First-principles data

Task: estimate the r2SCAN+rVV10 result for polar orthorhombic (Pca21) ZrO2 with Ti on 6.25% of the cation sites (clamped to the polar phase's (001) plane at +2% biaxial strain, in its own lowest orientation, one quasi-random Zr30Ti2O64 cell).
Answer: average AIM (Bader) charge of Ti 2.35 e, average AIM (Bader) charge of Zr 2.69 e and average AIM (Bader) charge of O -1.33 e